Simulation summary

| Formula | Space group | System | Functional | Remark | Result |
|---|---|---|---|---|---|
| Y4NbN5 | I4 | (110) surface, 10.6 Å film | hybrid DFT (HSE06) | doubtful: it includes the strain energy of another functional's geometry | surface energy γ 1.76 J/m2 |
| MnNi2Zn | I4/mmm | (100) surface, 7.5 Å film | HSE12s | doubtful: it includes the strain energy of another functional's geometry | surface energy γ 0.89 J/m2 |
| rhombohedral BaTiO3 | R3m | Pb substituting for Ti, 1 in 7 | MACE-MPA-0 (machine-learned potential) | - | substitutional energy 7.38 eV |
| Ba2SrInGaSn2 | P1 | - | DFT (r2SCAN) | - | mass per unit volume 5.252 g/cm3; average nearest-neighbor distance 3.084 Å; unit-cell parameter a 6.924 Å; unit-cell parameter b 6.925 Å; lattice constant c 10.96 Å; average distance between Ba and its 7 nearest neighbours 3.620 Å |
| tetragonal CuO | P4₂/mmc | Cu-site Ag (AgCu), 1 of 16 replaced | DFT (r2SCAN) | - | lattice constant c 5.123 Å; mean dopant–neighbour distance over the 4 closest atoms 2.237 Å; volume change per atom 2.123 % |
| orthorhombic Ag₂SeO₄(001) | Fddd | 15.7 Å slab | hybrid DFT (HSE06) | - | electron affinity 4.86 eV |
| monoclinic Hg₇Se₃Te₄ | Cm | neutral missing Hg atom (VHg) (site 1 of 7), 42 atoms/cell | WC | - | calculated highest occupied to lowest unoccupied eigenvalue gap 0.000 eV |
| Ti2Ir3Rh3 | P-6m2 | neutral Ir-on-Rh antisite, 24-atom cell | DFT (PBEsol) | - | near-Fermi-level density of states (DOS, window half-width ≈ 0.4 eV) 0.832 states/eV per atom |
| cubic OsSr₂H₆(110) | Fm3̄m | 10.7 Å slab | BLYP | - | ionization potential 3.42 eV |
| CuCo2As2O8 | P-1 | (001) surface, 18.7 Å film | hybrid DFT (HSE06) | - | maximum local spin moment 2.683 μB |
| W2Mo2SSe7 | P3m1 | neutral Se vacancy (site 1 of 7), 36-atom cell, from the pure elements | MACE-MPA-0+D3(BJ) (machine-learned potential) | - | defect formation energy 3.00 eV |
| ZnCd4Se5 | I-4 | - | DFT (r2SCAN) | - | E_form -0.77 eV/atom |